Calculated properties

In2GaAlAs4 (I-4, No. 82) was studied in r2SCAN (remark: without LO-TO splitting), where its highest phonon wavenumber at q = 0 (without LO–TO splitting) equals 351 1/cm.
Within HISS, Zn2ZrO4 (Imma, No. 74) (remark: without LO-TO splitting) is found to have a highest phonon wavenumber at q = 0 (without LO–TO splitting) of 701 1/cm.
AuPAs (P3m1) was studied in PBEsol (remark: without LO-TO splitting), where its highest phonon wavenumber at q = 0 (without LO–TO splitting) equals 294 1/cm.
Sr8RuRh3 (Pm-3m, No. 221) was studied in PBEsol (remark: without LO-TO splitting), where its highest phonon wavenumber at q = 0 (without LO–TO splitting) equals 149 1/cm.